monoclinic gadolinium oxide / DFT-PBEsol / maximum site-projected spin moment: 6.851 μ_B
Ca3CrN3 (space group Cmcm, #63), (001) surface, 7.5 Å thin film / DFT-HSE06 / maximum site-projected spin moment: 0.927 μ_B
EuHBr (space group P4/nmm), (100) surface, 4.1 Å film / DFT-r2SCAN / maximum site-projected spin moment: 6.579 μ_B
strontium hexafluorotitanate (SrTiF6), film, in (110) orientation,, approximately 9 Å thick, indexed in the ordered unit cell, with H on the outermost F sites / DFT-PBEsol / maximum site-projected spin moment: 0.095 μ_B